Calculations on a short-circuited Pt(111)/wurtzite AlN(0001)/Pt(111) capacitor (8 cation planes thick, fcc Pt strained to fit the film, abrupt single-domain model, with 1 N removed and 1 O added for each outermost cation at its top interface, polarized away from the top interface, planes counted from the interface that the polarization points away from) with r²SCAN+rVV10 (remark: not checked against measurements; an electrode reconstructed) yield a local cation–anion polar displacement normal to the interface at cation plane 8 of 0.64 angstrom.
Calculations on a surface Ga atom (bonded to 2 As, and to F and N of the adsorbate; 0.2 Å below the adsorbate-free surface's top heavy atom) beside reacted NF3 (split into FN (on As and Ga) and 2 × F (on Ga)) on clean GaAs(110) surface (surface coverage 0.74 nm⁻²) with PBEsol ΔSCF on r²SCAN+rVV10 geometries (remark: its lab check passed, but had no case like this; other products may be lower) yield a gallium 2p3/2 core-electron binding energy shift (ΔCEBE) from the same level in the substrate of -0.09 eV.
Calculations on the band of the Ge-Si stretch of SiH3 bonded to Ge (one mode per cell) at the reacting site before the step SiH3* → SiH* + H2(g) (at two bonded surface atoms (Ge-SiH3 and Ge-H)) on otherwise H-covered Si(110) (1.3 nm² cell) with GGA-PBEsol (remark: not checked against measurements; rough, from few k-points) yield an integrated IR absorption intensity per cell, summed over both in-plane polarisations of 1.0 km/mol.
Calculations on an O atom (bonded to 3 Ga; 3.59 Å from the defect) at interstitial H (charge +1; as a hydroxyl; nearest metals Ga at 2.4 Å, Ga at 2.4 Å, Ga at 2.8 Å, Ga at 3.0 Å and Ga at 3.3 Å) in Ga2O3 in the amorphous phase with LAK on r²SCAN geometries (remark: such values missed their lab check; a learned potential made the glass) yield a ¹⁷O C_Q of 5.37 MHz.
Calculations on the N-N pair (N_S–N_S) in molybdenite (molybdenum disulphide) (P63/mmc, no. 194) (2H polytype, at the measured lattice, charge 0, D3h symmetry, local vibrational mode: the 4th highest of 4, mostly of atoms other than the defect's N and N, in a phonon gap) with r²SCAN (remark: its lab check passed, but had no case like this; the structure may be metastable in r2SCAN) yield a wave number within the harmonic approximation of 263 cm⁻¹ and an ω_harm (¹⁴N → ¹⁵N at both defect N sites) of 262 cm⁻¹.
Calculations on the reaction Mo(PhEt)2* → Mo(cyclo[C(CHCH3)CHCHCHCHCH])(PhEt)* + H* on Mo(321) precovered with 7.8 H per nm² (1.67 nm² cell, PhEt: ethylbenzene) with harmonic transition-state theory on r²SCAN+rVV10//rev-vdW-DF2 (remark: the same calculation in rev-vdW-DF2 missed its lab check on clean surfaces' barriers; any barrier to entering the layer is left out; may be too fast, as any rise to the separated fragments isn't counted) yield a common logarithm of the reaction probability per surface collision from the gas phase at 300 °C, layer blocking not included of 0.0.
Calculations on Cd on the C site (Cd_C) in titanium aluminum carbide (Ti2AlC) (P63/mmc, no. 194) with optB86b-vdW on r²SCAN geometries (remark: not checked against measurements) yield a solution energy of Cd relative to bulk Cd and diamond of 7.76 eV.
Calculations on the reaction Ni(acac)2(g) + 2 SiH2Cl2(g) → NiSi(s) + 2 Hacac(g) + SiCl2(g) + 2 HCl(g) (Hacac: acetylacetone (enol), acac: acetylacetonate) with CCSD(T) with measured sublimation enthalpies and rev-vdW-DF2's formation energy of the solid yield a ΔH_298K for the reaction of 1.69 eV.
With RPBE ΔSCF on r²SCAN+rVV10 geometries, we obtain for a C atom (bonded to O and Co, and to 2 Ru of the surface) of intact adsorbed Co(CO)3(NO) on clean Ru(0001) (surface coverage 0.99 nm⁻²) (remark: not checked against measurements; partly dissociated, with a bond stretched by over 18%) a C 1s BE shift (adsorbate-free surface WF added, ref. C bound to O and Co in Co(CO)3(NO) gas) of -3.28 eV.
With r²SCAN (VASP), we obtain for Ca solute atom at an Cd lattice site near the I2 SF on (0001) of cadmium selenide (CdSe) (P63mc, no. 186) (q = 0) a Bader charge of Ca at the site nearest the fault plane of 1.5 e, a minimum Ca–Se separation for the site nearest the fault plane of 2.804 angstrom, an off-site shift Δr(Ca) at the site closest to the fault of 0.01 angstrom, a QTAIM charge of Ca at a site remote from the fault of 1.5 e, a shortest Ca–Se bond length far from the fault of 2.806 angstrom and a Ca off-site displacement (far from the fault plane) of 0.05 angstrom.
With harmonic transition-state theory on rev-vdW-DF2, we obtain for scission of surface-bound Rh(CH2CHCH2)3 into surface-bound Rh(CH2CHCH2)2 and CH2CHCH2 on Rh(211) predosed with O to 7.9 atoms/nm² (simulation cell of 1.78 nm² in the surface plane) (remark: this method missed its lab check on clean surfaces' barriers; may be too fast, as any rise to the separated fragments isn't counted) a base-10 logarithm of the forward reaction rate constant in s⁻¹ at 200 °C of 10.7, a base-10 logarithm of the forward reaction rate constant in s⁻¹ at 300 °C of 11.2, a base-10 logarithm of the forward reaction rate constant in s⁻¹ at 400 °C of 11.6 and a common logarithm of the reaction probability per surface collision from the gas phase at 300 °C, layer blocking not included of 0.0.
Calculations on Mo on In's site next to interstitial O in bixbyite In2O3 (Ia-3) (charge +1, on the In site with 6 O at 2.13 to 2.23 Å, atom: O with 1 Mo at 1.92 Å and 3 In at 2.27 to 2.38 Å, 1.9 Å from the defect) with PBEsol ΔSCF on r²SCAN geometries (remark: such values missed their lab check) yield an O 1s core-level binding energy shift from the defect-free crystal of 0.80 eV.
Calculations on an O atom (bonded to 2 Ga and 1 Zn; 2.97 Å from the defect) at an O vacancy holding one H (charge +1; as H on metal; the missing O was bonded to 2 Ga and 1 Zn; nearest metals Ga at 1.7 Å, Ga at 1.7 Å, Zn at 2.6 Å, Ga at 3.5 Å and Zn at 3.5 Å) in amorphous oxide with a metal composition of In:Ga:Zn = 2:3:1 with HSE06 on r²SCAN geometries (remark: such values missed their lab check; a learned potential made the glass; includes a lasting rearrangement of the glass) yield a ¹⁷O C_Q of 5.42 MHz.
Calculations on the Si-Ca pair (Si_Y–Ca_Y) in C-type yttria (charge -1, spin 1/2, on the Y site with 6 O at a mean 2.28 Å and the Y site with 6 O at a mean 2.28 Å, about C1 symmetry, nucleus: Y with 6 O at 2.20 to 2.66 Å, with the most spin) with r²SCAN on HSE06 geometries (remark: this charge is never the stable one) yield a local spin population from Voronoi analysis of 0.230 electrons.
Calculations on the P21/c monoclinic phase of Hf0.5Zr0.5O2 with Si dopants on 6.25% of cation sites and Ce co-dopants on 6.25% (zero external stress, random alloy modelled by one Hf14Zr14Si2Ce2O64 SQS) with HSE06 (remark: not checked against measurements) yield a pseudocubic short-axis length of 5.146 angstrom, a pseudocubic lattice parameter b_pc, with a_pc ≤ b_pc ≤ c_pc of 5.147 angstrom and a long-axis lattice parameter of the pseudocubic cell of 5.381 angstrom.
With r²SCAN molecular dynamics, we obtain for the recoil ejection of AlCl from the surface of initially clean Al(100) with 6.3 Cl atoms added per nm² (kick along the outward normal to the group fragment of 1 Al and 1 Cl as a whole with ligands that it shared with its neighbours, which has 7 Al-Al and 1 Cl-Al bonds to the surface and whose Al lies 5.03 Å below the highest atom, 1.27 nm² cell at 0 K) (remark: not checked against measurements) an outward kinetic energy left to the fragment of 1 Al and 1 Cl once it has escaped (estimated after a recoil of 4.885 eV) of 0.25 eV, an outward kinetic energy left to the fragment of 1 Al and 1 Cl once it has escaped (estimated after a recoil of 5.03 eV) of 0.35 eV, an outward kinetic energy left to the fragment of 1 Al and 1 Cl once it has escaped (estimated after a recoil of 5.333 eV) of 0.54 eV and an outward kinetic energy left to the fragment of 1 Al and 1 Cl once it has escaped (estimated after a recoil of 6.054 eV) of 1.10 eV.
With r²SCAN, we obtain for the (10-10) surface of HfB2 (P6/mmm) (AlB2-type structure, 16.3 Å slab, relaxed in the 1×1 cell, cut between atomic planes 0.91 Å apart, with Hf outermost on one side and B on the other, on the side cut with Hf outermost, for the B atom 0.82 Å below the outermost atom) (remark: r2SCAN probably overstates the clean faces' magnetism) a vertical shift from the bulk lattice site (positive towards the vacuum) of 0.02 angstrom, an in-plane displacement from the bulk position of 0.00 angstrom, a net Bader charge of -1.26 e and a shortest B-B interatomic distance of 1.811 angstrom.
Calculations on a single Co adatom on fcc Co(111) with r²SCAN+rVV10 (remark: this method missed its lab check on barriers) yield a lowest hopping diffusion barrier of 0.046 eV.
With ωB97X-D3(BJ), we obtain for the transition state of the gas-phase protolysis Pt(acac)2 + H2O2 → Pt(acac)(OOH) + Hacac (singlet path; Hacac: acetylacetone (enol), acac: acetylacetonate) a r(H–O) for the bond being formed of 1.27 angstrom and a Mayer bond index for the forming H-O bond of 0.43.
Calculations on the gas-phase ligand exchange CuI + SiH(CH3)3 → CuH + SiI(CH3)3 with collision-limit rate theory on ωB97M-V//ωB97X-D3(BJ) (remark: not checked against measurements; no saddle was found, and the real rate may be far lower) yield a log10 of an upper bound on the high-pressure-limit rate coefficient in cm³ molecule⁻¹ s⁻¹ at 100 °C of -18.9, a log10 of an upper bound on the high-pressure-limit rate coefficient in cm³ molecule⁻¹ s⁻¹ at 200 °C of -16.9, a log10 of an upper bound on the high-pressure-limit rate coefficient in cm³ molecule⁻¹ s⁻¹ at 300 °C of -15.6 and a log10 of an upper bound on the high-pressure-limit rate coefficient in cm³ molecule⁻¹ s⁻¹ at 400 °C of -14.7.
With B3LYP-D4/C-PCM, we obtain for the third intermediate in the aqueous cleavage of the Si-O bond of SiF3-OGa(OH)2(H2O) (a cluster model of a silicate of Ga) by H3PO4 (3 further explicit waters, etchant at 1 mol/L, associative path; at this point: adduct) a Si–O(leaving group) distance of 1.801 angstrom.
Calculations on a shorted capacitor of polar (Pca21) Hf0.5Zr0.5O2 (001) between Ti(0001) electrodes (8 cation planes thick, ordered alloy, hcp Ti strained to fit the film, abrupt single-domain model, polarization counted from cubic fluorite, polarized from bottom to top, with one O moved from the film's outermost layer into the electrode at the top interface, one per 79 Å², neutral cell) with r²SCAN+rVV10 (remark: not checked against measurements; the film became distorted at an interface) yield a distance between the vacant site and its nearest Zr neighbour in the relaxed structure of 2.09 angstrom, a distance between the vacant site and its nearest O neighbour in the relaxed structure of 2.29 angstrom, a distance between the vacant site and its nearest Hf neighbour in the relaxed structure of 1.92 angstrom and a relaxed O–Ti nearest-neighbor distance of the moved O of 2.04 angstrom.
Calculations on Ge solute in hafnium carbide (HfC) (Fm-3m, no. 225) (chemical potentials bounded by the elemental phases or spontaneous vacancy formation, competing compounds not considered) with PBEsol on r²SCAN geometries (remark: not checked against measurements) yield a Hf-rich equilibrium activation enthalpy of interstitial diffusion, with its most stable site as the zero of energy of 7.64 eV and a C-rich equilibrium activation enthalpy of interstitial diffusion, with its most stable site as the zero of energy of 6.42 eV.
With DD-RSH-CAM, we obtain for Be on Si's site in Si2CN4 (Aea2) a shortest Be–N separation, defect charge 0 of 1.66 angstrom, a displacement of Be from the lattice site in charge state 0 of 0.16 angstrom, a shortest Be–N separation, defect charge -1 of 1.69 angstrom, a displacement of Be from the lattice site in charge state -1 of 0.18 angstrom, a shortest Be–N separation, defect charge -2 of 1.71 angstrom and a displacement of Be from the lattice site in charge state -2 of 0.02 angstrom.
Calculations on Ir on the Zn site (Ir_Zn) in ordered Mg0.25Zn0.75Se (P-43m, no. 215) (atomically ordered alloy) with DD-RSH-CAM yield a max. stable charge state q of 2 e and a q_min (lowest stable charge state) of -1 e.
With PBEsol on HSE06 geometries, we obtain for S on O's site next to a vacancy of Si in alpha-quartz SiO2 (P3221) (charge -1, spin 1/2, about C1 symmetry, nucleus: O with 2 Si at 1.60 to 1.83 Å, 2.77 Å from the atom with the most spin) (remark: this charge is never the stable one) a ¹⁷O A_iso of -5.33 MHz, an anisotropic ¹⁷O hyperfine coupling constant b (A∥ = a + 2b) of -2.47 MHz, a ¹⁷O quadrupole coupling constant of -6.14 MHz and a local spin population from Voronoi analysis of 0.019 electrons.
With rev-vdW-DF2, we obtain for the dissociation of adsorbed Rh(CH2CHCH2)(CH2CHCH) into adsorbed Rh(CH2CHCH2) and CH2CHCH on mixed Al/Rh-terminated RhAl(110) precovered with 11.9 aluminum atoms per nm² (simulation cell of 1.01 nm² in the surface plane) (remark: this method puts whole depositions too far uphill) a surface reaction energy ΔE, each adsorbate in its own cell of -1.29 eV.
With DD-r²SCAN, we obtain for W on the Hf site (W_Hf) in ferroelectric orthorhombic hafnia (μ_tot(q = +2) = 0 μB, μ_tot(q = +1) = 1 μB) a mass-weighted lattice relaxation ΔQ between the +2 and +1 charge states of 2.06 amu^½ Å and a peak atomic displacement for the +2/+1 charge-state pair of 0.13 angstrom.
Calculations on GaN:Lu (33.3 cat%), layered hexagonal structure with the layers fixed flat (Ga32Lu16N48 SQS supercell, one configuration, coherent with wurtzite (0001) at +2% biaxial strain) with GGA-PBEsol (remark: not checked against measurements) yield a relative energy (wurtzite film = 0) of 232.7 meV per formula unit.
With HSE06, we obtain for the N–vacancy pair (V_Ge–N_Ge) in diamond-cubic germanium (Fd-3m, no. 227) (at the measured lattice, charge -3, C3v symmetry, local vibrational mode: the only one, 2-fold degenerate) a harmonic vibrational frequency (64-site supercell, single k-point) of 567 cm⁻¹.
Calculations on the aqueous cleavage of the Si-O bond of Si(CF3)(OH)2-OSiH3 (a cluster model of a low-k film or a silane's monolayer) by H3PO4 (3 further explicit waters, etchant at 1 mol/L, associative path) with ωB97M-V/C-PCM//B3LYP-D4 (remark: this method missed its lab check) yield an overall free-energy barrier ΔG‡ (25 °C, largest climb from the reactants or any earlier minimum) of 48.9 kJ mol⁻¹ and a common logarithm of the transition-state theory (TST) rate per bond per second in 1 molar etchant at 25 °C of 4.2.
Calculations on interstitial O near the interface of SiO2 on the polar faces of GaN (5.1 Å into the GaN from interface 2, the N face, (000-1), of GaN against SiO2, bonded to 4 Ga at charge +2, bonded to 3 Ga at charge -2) with HSE06 (remark: one site in one model; a metastable level; this method missed its lab check; includes rebonding) yield an ε_vert(-1→-2) − E_VBM(GaN) of 4.00 eV, an E_relax after vertical transition (-1 → -2) of 1.78 eV, an ε_vert(-2→-1) − E_VBM(GaN) of 0.98 eV, an E_relax after vertical transition (-2 → -1) of 1.24 eV and a 1D configuration coordinate offset ΔQ, charge states -1/-2 of 10.0 amu^½ Å.